Computed values

HfRh5Si (space group P4/mmm)
functional: DFT (r2SCAN)
Hf 5d partial density of states at the Fermi level per eV per Hf atom: 0.43
Rh 4d partial density of states at the Fermi level per eV per Rh atom: 0.67
Si 3p partial density of states at the Fermi level per eV per Si atom: 0.24

MgZnAl (space group P-62m)
functional: DFT (r2SCAN)
Zn 3d partial density of states at the Fermi level per eV per Zn atom: 0.008
Al 3p partial density of states at the Fermi level per eV per Al atom: 0.44